Calculated properties

gas-phase dissociative ionization e⁻ + Co(CO)2(NO)(PMe3) → Co(CO)(NO)(PMe3)⁺ + CO + 2 e⁻
functional: PBE0-D3(BJ)//ωB97X-D3(BJ)
remark: not checked against measurements
Eth (thermochemical, 0 K): 8.00 eV

HZO (Pc), point defect Cr_Hf, polar orthorhombic phase, Hf and Zr in alternate (001) planes, charge -1, spin 3/2, about C1 symmetry, nucleus: Hf with 7 O at 2.04 to 2.26 Å, 3.43 Å from the atom with the most spin
functional: r²SCAN on HSE06 geometries
remark: hardly checked against measurements for such a metal; the isotropic part lacks core polarization
isotropic hyperfine coupling constant of ¹⁷⁷Hf: 1.94 MHz
dipolar ¹⁷⁷Hf hyperfine coupling constant T (A∥ = a_iso + 2T): 0.17 MHz

initially clean, siloxane-terminated α-quartz SiO2(0001) with 0.7 O/nm² replaced by Cl (2 Cl per O), reaction O(surface) + 2 HCl(g) → 2 Cl(surface) + H2O(g), in-plane supercell area: 1.44 nm2
functional: r²SCAN+rVV10
remark: not checked against measurements; a rebuilt layer, which a real surface needn't reach
avg. reaction energy, zero to current coverage: 0.08 eV

reaction Ni(tmeda)Cl2* → Ni(CH3N(CH3)CH2CHN(CH3)CH3)Cl2* + H* on Al/Ni-terminated NiAl(110) precovered with 21.9 Ni per nm², 1.64 nm² cell, tmeda: tetramethylethylenediamine
functional: RPBE//rev-vdW-DF2
remark: may include the slab's own magnetism; the program warned about an electronic state; an adsorbed state may be short-lived; the barrier may be too low, as DFT didn't follow the whole path; may be bound too weakly, as this method favours another spin
intrinsic activation energy of the surface step, from the adsorbed reactant: 1.57 eV

hexagonal La2O3 (P-3m1), Ge on La's site next to Ge on La's site, charge +1, spin 1/2, about C1 symmetry, nucleus: O with 1 Ge at 1.80 Å and 3 La at 2.52 to 2.72 Å, 1.8 Å from the atom with the most spin, mean of 2 alike
functional: hybrid DFT (HSE06)
remark: this charge is never the stable one
p-orbital spin population in the atom's PAW sphere: 0.080 electrons

zincblende boron phosphide, point defect Pt_B, best-case growth conditions for incorporation, μ_Pt = -0.97 eV and μ_B = -0.26 eV with the elemental standard states as zero
functional: r²SCAN with HSE06 band edges
remark: the defect may not keep this charge in a larger cell; an unsure finite-size correction; not checked against measurements
formation energy at the VBM for charge state +3: 3.97 eV

monoclinic hafnium oxide (P2_1/c), Ti_Hf-H_i pair, net magnetization 1 μB (q = -2), 2 μB (q = -3)
functional: DFT (r2SCAN)
remark: the pair isn't bound at some charges; one charge would lose its carrier to a band; such barriers missed their lab check, and real ones can be far lower
classical electron-capture energy barrier from the crossing of the configuration-coordinate curves, initial charge -2: 0.22 eV

gaseous B(OMe)2, name: dimethoxoboron
functional: binary-encounter-Bethe (BEB) theory on G0W0 levels//ωB97X-D3(BJ)
remark: not checked against measurements
⟨σ_ion v⟩ for Maxwellian electrons at kT_e = 2 eV: 3e-16 m³/s
⟨σ_ion v⟩ for Maxwellian electrons at kT_e = 3 eV: 2.1e-15 m³/s
⟨σ_ion v⟩ for Maxwellian electrons at kT_e = 5 eV: 1.3e-14 m³/s
⟨σ_ion v⟩ for Maxwellian electrons at kT_e = 10 eV: 7.1e-14 m³/s

wet hydrolysis step breaking the Si–C bond of Si(OH)3–CF3, a low-k film cluster model with or without prior plasma exposure, extra explicit H2O: 3, medium: pure water, mechanism: associative
functional: PBE0-D3(BJ)/SMD//B3LYP-D4
remark: this method missed its lab check
ΔG‡ at 25 °C (maximum rise in G from the reactants or any prior minimum): 97.9 kJ mol⁻¹
base-10 logarithm of the per-bond Eyring rate (s⁻¹) in neat water at 25 °C: -4.4

diamond (carbon), point defect Pd_C, charge +1, spin 1/2, about C3v symmetry, nucleus: C with 4 C at 1.49 to 1.56 Å and 1 Pd at 2.51 Å, 1.49 Å from the atom with the most spin, mean of 3 alike
functional: PBEsol on HSE06 geometries
isotropic ¹³C hyperfine coupling constant: -13.3 MHz
dipolar part of the ¹³C hyperfine interaction, (A∥ − A_iso)/2: 1.08 MHz
local spin population from Voronoi analysis: 0.007 electrons

amorphous In-Zn oxide (In:Zn = 5:1), In atom (bonded to 5 O; 2.47 Å from the defect) at interstitial H (charge +1; as a hydroxyl; nearest metals In at 2.5 Å, In at 2.6 Å, In at 2.7 Å, In at 2.8 Å and In at 3.2 Å)
functional: DFT (r2SCAN)
remark: such values missed their lab check, which had only other elements; a learned potential made the glass
¹¹⁵In C_Q: 295 MHz
asymmetry parameter η of the electric field gradient tensor: 0.74

sinoite (disilicon dinitride oxide), point defect P_Si, net magnetization 0 μB (q = +1), 1 μB (q = 0)
functional: DFT (r2SCAN)
remark: one charge is never the lowest (negative U); such values missed their lab check
Franck–Condon energy EFC in final charge state +1, from the ground-state geometry of initial charge state 0: 2.74 eV
Huang–Rhys factor on the q = +1 potential energy surface, starting from the q = 0 structure: 52
effective harmonic phonon energy of the q = +1 potential energy curve in the +1/0 configuration coordinate diagram: 50 meV
effective harmonic phonon energy of the q = 0 potential energy curve in the +1/0 configuration coordinate diagram: 48 meV
photoluminescence linewidth at 0 K for recombination of a valence-band hole with the defect in charge state 0: 0.83 eV

Hf0.25Zr0.75O2:Ca (6.25 cat%) in the monoclinic P21/c phase with compensating V_O on 3.12% of sites, relaxed lattice parameters and positions (zero stress), one Zr23Hf7Ca2O62 SQS, no configurational averaging
functional: HSE06 on r²SCAN+rVV10 geometries
remark: not checked against measurements
theoretical VBM–CBM gap (counting any defect levels): 5.20 eV

(2×1)-reconstructed Si(100) carrying one Br on every dimer atom, etch step (*Si)2(*SiBr)SiBr + Br(g) → (*Si)2SiBr2 + *SiBr• (Br• breaking the Si-Si dimer bond), in-plane supercell area: 1.18 nm2
functional: HSE06-D3(BJ)//r²SCAN+rVV10
remark: not checked against measurements; the product isn't quite the equation's; without the halogen atom's spin-orbit coupling
product energy relative to the isolated reactants, at the most favourable site found: -0.43 eV

reaction NO* → N* + O* on Al/Cu-terminated η2-CuAl(001) (axes b < c < a)
functional: rev-vdW-DF2
remark: this method missed its lab check
intrinsic activation energy of the surface step, from the adsorbed reactant: 0.16 eV

diamond-cubic germanium (Fd-3m), B_Ge-Si_Ge pair, at the measured lattice, charge -1, C3v symmetry, local vibrational mode: the 4th highest of 4
functional: DFT (r2SCAN)
²⁸Si→³⁰Si isotope shift of the harmonic frequency for the defect's Si atom: -6.1 cm^-1
harmonic vibrational frequency shift on substituting ¹⁰B for the defect's ¹¹B: 1.4 cm^-1